Simulation summary

amorphous InGaZnO4 of low density (4.75 g/cm³), In atom (bonded to 5 O; 3.63 Å from the defect) at an O vacancy holding one H (charge -1; as H on metal; the missing O was bonded to 3 In; nearest metals In at 2.0 Å, In at 2.6 Å, In at 2.9 Å, Zn at 3.1 Å and In at 3.6 Å) by DFT-r2SCAN (remark: such values missed their lab check, which had only other elements; a learned potential made the glass; metals trap two of the electrons, and in HSE06 such forms are almost never as stable as charge +1) -> quadrupole coupling C_Q of ¹¹⁵In 340 MHz, field-gradient asymmetry η 0.78
isolated Mo atom adsorbed on Rh(111) covered by two pseudomorphic Ru overlayers by r2SCAN+rVV10 (remark: this method missed its lab check on metal adatoms; the slab's magnetism may be an artefact; the added element's arrangement is assumed) -> adsorption energy from the free atom (negative if bound) -4.822 eV
gas-phase reaction Si(NCO)4 + HF → SiF(NCO)3 + HNCO by PBE0-D3(BJ) -> magnitude of the transition state's imaginary frequency 842 cm-1, F-H distance in the transition state (breaking bond) 1.279 Å, Si-N distance in the transition state (breaking bond) 1.853 Å, N-H distance in the transition state (forming bond) 1.156 Å, Si-F distance in the transition state (forming bond) 1.925 Å
(Sr, Ti)-codoped w-AlN with Sr on 12.5% and Ti on 12.5% of cation sites, stress-free, Al₃₆Sr₆Ti₆N₄₈ SQS supercell, one configuration by r2SCAN+rVV10 -> effective coordination number of Al 3.9, mean bond length of Al 1.904 Å, effective coordination number of Ti 3.9, mean bond length of Ti 1.937 Å, effective coordination number of Sr 4.2, mean bond length of Sr 2.388 Å
c-Si, complex formed by a Si vacancy and an interstitial F atom, spin-polarized, total moment 0 μB at charge state +1 and 1 μB at charge state 0 by DFT-HSE06 (remark: other motions may carry the capture; the carrier changes its orbital on the way; such barriers missed their lab check, and real ones can be far lower) -> Marcus capture barrier (hole capture at charge 0) 0.09 eV
gas-phase reaction Ru(EtCp)(dmpd) + Si(OH)4 → Ru(OSi(OH)3)(dmpd) + EtCpH, second reactant: a molecular model of a silanol, in a model with no Si-H; surface modeled: silica; EtCpH: 1-ethylcyclopentadiene, dmpd: 2,4-dimethylpentadienyl by r2SCAN-D4//ωB97X-D3(BJ) (remark: not checked against measurements; the new group bends back onto the metal, which a surface may not allow) -> reaction enthalpy at 298 K 173.5 kJ/mol
benzene adsorbed on amorphous SiO2 with 2.1 OSiMe3 and 2.1 OH per nm², adsorbed without dissociation, 0.69/nm² by r2SCAN+rVV10 (remark: not checked against measurements; one small patch, and a learned potential made the glass; the surface is metastable, as it has a lower form) -> adsorption energy (negative if bound) -0.45 eV
V_O defect in the interface region of a-Al₂O₃ on a-SiO₂, 5.2 Å from interface 1 in a-Al₂O₃, coordinated by 4 Al by DFT-HSE06 (remark: one site in one model; a metastable level; the glass itself may hold the carrier; this method missed its lab check) -> transition level above valence band of amorphous Al2O3 (0/-1) 5.33 eV, transition level below conduction band of amorphous Al2O3 (0/-1) 0.10 eV, transition level above valence band of amorphous SiO2 (0/-1) 5.85 eV, transition level below conduction band of amorphous SiO2 (0/-1) 1.62 eV
clean Cu(111), tricarbonyl(2,3-dimethylbutadiene)ruthenium adsorbed on a full inhibitor layer of 3-hexyne (bound by hexyne → C6H9* + ½ H2; 2.7 per nm²), cell footprint 1.48 nm² by r2SCAN+rVV10 (remark: not checked against measurements) -> molecular adsorption energy (negative if bound) -0.63 eV
gaseous InMe2(nBu), name: butyldimethylindium by binary-encounter-Bethe (BEB) theory on Hartree-Fock orbitals with an ωB97M-V threshold (remark: not checked against measurements) -> total electron-impact ionization cross section at 70 eV 21.0 Å², total electron-impact ionization cross section at 100 eV 20.5 Å², total electron-impact ionization cross section at 200 eV 16.3 Å², total electron-impact ionization cross section at 500 eV 9.67 Å², total electron-impact ionization cross section at 1000 eV 5.90 Å²
α-Si₃N₄, interstitial P atom by DFT-HSE06 (remark: a lower state may be missing; the host's gap may be too narrow; this method missed its lab check) -> transition level above valence band (0/-1) 3.36 eV, transition level below conduction band (0/-1) 2.77 eV, transition level above valence band (-1/-3) 4.85 eV, transition level below conduction band (-1/-3) 1.28 eV
polar orthorhombic Hf₀.₅Zr₀.₅O₂ (space group 29) with cation-site La at 6.25% and compensating O vacancies on 1.56% of the O sublattice, (001) film, biaxial strain ε = +2%, one quasi-random cation arrangement in a Hf₁₅Zr₁₅La₂O₆₃ cell by DFT (LDA) (remark: not checked against measurements) -> lattice constant a 5.330 Å, lattice constant b 5.123 Å, lattice constant c 4.992 Å
zinc blende Ge₀.₅Si₀.₅, Y at the Si position by DFT-HSE06 (remark: not converged with the cell's size; a charge may not be stable; not checked against measurements) -> emission width at 300 K (electron capture at charge 0) 0.30 eV
rutile TiO₂, Ga at the Ti position, charge 0, spin 1/2, about C1 symmetry, nucleus: Ga with 6 O at 1.93 to 2.04 Å, part of the defect, 2.04 Å from the atom with the most spin by DD-PBE0 on HSE06 geometries -> quadrupole coupling eQVzz/h of ⁶⁹Ga -8.18 MHz, net spin on the atom (in its Voronoi cell) -0.006 electrons
wurtzite AlN with Zn on 8.33% of the cation sites and Hf on 8.33% of the cation sites, stress-free, one quasi-random Al40Zn4Hf4N48 cell by DFT-PBEsol -> static permittivity perpendicular to c (at fixed strain) 9.10, static permittivity along c (at fixed strain) 12.20
*SiFCH3 → *SiCH3 + *F on t-MoSi2(112) (tetragonal phase, Si-terminated) by harmonic transition-state theory on RPBE//rev-vdW-DF2 -> log10 of the forward rate constant in s⁻¹ (200 °C) 5.4, log10 of the forward rate constant in s⁻¹ (300 °C) 6.7, log10 of the forward rate constant in s⁻¹ (400 °C) 7.6
CaZn2Al2 (space group I4/mmm) by DFT-r2SCAN (remark: not checked against measurements) -> share of the projected density of states at the Fermi level (Ca s orbitals) 6 %, share of the projected density of states at the Fermi level (Ca p orbitals) 2 %, share of the projected density of states at the Fermi level (Ca d orbitals) 9 %, share of the projected density of states at the Fermi level (Zn s orbitals) 8 %, share of the projected density of states at the Fermi level (Zn p orbitals) 16 %, share of the projected density of states at the Fermi level (Zn d orbitals) 1 %
gaseous BH(NEt2), name: (diethylamido)hydridoboron by ωB97X-D3(BJ) -> B-H distance (center to ligand) 1.202 Å, B-N distance 1.376 Å, H-B-N angle 125 degrees
Pt_6 cluster adsorbed on Mo(110), most stable of the structures adsorbed flat by r2SCAN+rVV10 -> shortest Pt-Pt distance within the cluster 2.71 Å, shortest distance to a surface Mo atom 2.51 Å, net Bader charge on the cluster -4.24 e, net Hirshfeld spin moment on the cluster 0.0 μB, adhesion energy against the free cluster frozen in this shape (positive if bound) 30.16 eV
4H-SiC (space group P6₃mc), complex formed by P at the C position and interstitial C, 4H host, C1-symmetric defect of net charge +1 by RPBE at r2SCAN's lattice -> bond length C-C (at the defect) 1.485 Å
interstitial Ga atom in sp²-bonded a-BN, +1 charge state, average over supercells by DFT-r2SCAN (remark: not checked against measurements; the glass is a bond-switching model; may be too low, as a lower state was found) -> barrier to migrate 10 Å from its lowest site 3.11 eV
CoSi₂ (space group Fm-3m), free-standing 1.24 nm thick (100) film, thickness 9 atomic layers, two Si-terminated surfaces, plus an ordered top-side H adlayer, areal density 7.1 at./nm² by DFT-r2SCAN -> density of states at the Fermi level (per atom of the conductor) 0.365 states/(eV atom)
the gas-phase dissociative electron attachment e⁻ + cod → C8H11 (SMILES [CH]1/C=C\CC/C=C\C1) + H⁻, parent molecule: 1,5-cyclooctadiene by PBE0-D3(BJ)//ωB97X-D3(BJ) (remark: not checked against measurements) -> thermochemical threshold energy at 0 K 2.82 eV
bixbyite In₂O₃ (space group Ia-3), Y at the In position, In position of site symmetry C2, charge state 0, defect density 1E20/cm³ by r2SCAN + T-matrix and Boltzmann transport (remark: this method missed its lab check) -> mean phonon-defect scattering rate from the mass change alone (0.5 THz) 0.00079 ns⁻¹, mean phonon-defect scattering rate from the mass change alone (1 THz) 0.013 ns⁻¹, mean phonon-defect scattering rate from the mass change alone (1.5 THz) 0.066 ns⁻¹, mean phonon-defect scattering rate from the mass change alone (2 THz) 0.22 ns⁻¹, mean phonon-defect scattering rate from the mass change alone (3 THz) 1.5 ns⁻¹, mean phonon-defect scattering rate from the mass change alone (4 THz) 6.0 ns⁻¹